Calculated properties

* CoNi4Al5 in P3m1: DFT (PBEsol) formation energy -0.19 eV/atom
* Ir4Sb4SeS3 in R3: HSE06 hybrid DFT formation energy -0.67 eV/atom
* Co3Pt4Cu5 in P3m1: HSE06 hybrid DFT (remark: doubtful: the cell isn't fully relaxed) formation energy -0.07 eV/atom
* FrRb2VTe4 in I-42m: LAK (remark: doubtful: it includes the strain energy of another functional's geometry) formation energy -0.83 eV/atom